Calculated properties

* In4Sb3P [Pmm2]: r²SCAN+rVV10 absorption cross section per unit volume of a small sphere in water from 400 to 700 nm 7.9 μm²/μm³, absorption cross section per unit volume of a small sphere in water from 700 to 1350 nm 1.3 μm²/μm³
* Th2Ni2Te [C2/m]: r²SCAN absorption cross section per unit volume of a small sphere in water from 400 to 700 nm 11 μm²/μm³, absorption cross section per unit volume of a small sphere in water from 700 to 1350 nm 6.7 μm²/μm³
* BiSb2 [C2/m]: r²SCAN+rVV10 absorption cross section per unit volume of a small sphere in water from 400 to 700 nm 7.1 μm²/μm³, absorption cross section per unit volume of a small sphere in water from 700 to 1350 nm 1.8 μm²/μm³
* Ta<sub>2</sub>PdSe<sub>4</sub>S<sub>2</sub> [C2/m, no. 12]: r²SCAN+rVV10 absorption cross section per unit volume of a small sphere in water from 400 to 700 nm 8.2 μm²/μm³, absorption cross section per unit volume of a small sphere in water from 700 to 1350 nm 3.8 μm²/μm³
* Th<sub>5</sub>AsS<sub>4</sub> [Immm, no. 71]: r²SCAN absorption cross section per unit volume of a small sphere in water from 400 to 700 nm 41 μm²/μm³, absorption cross section per unit volume of a small sphere in water from 700 to 1350 nm 3.6 μm²/μm³
* Ag<sub>7</sub>Zn<sub>3</sub> [C2/m, no. 12]: r²SCAN absorption cross section per unit volume of a small sphere in water from 400 to 700 nm 23 μm²/μm³, absorption cross section per unit volume of a small sphere in water from 700 to 1350 nm 0.77 μm²/μm³
* AgOs<sub>2</sub>O<sub>2</sub>Br<sub>6</sub> [Cm, no. 8]: r²SCAN+rVV10 absorption cross section per unit volume of a small sphere in water from 400 to 700 nm 22 μm²/μm³, absorption cross section per unit volume of a small sphere in water from 700 to 1350 nm 5.5 μm²/μm³
* CaRh<sub>3</sub>ZnSi [P-6m2, no. 187]: r²SCAN absorption cross section per unit volume of a small sphere in water from 400 to 700 nm 24 μm²/μm³, absorption cross section per unit volume of a small sphere in water from 700 to 1350 nm 4.7 μm²/μm³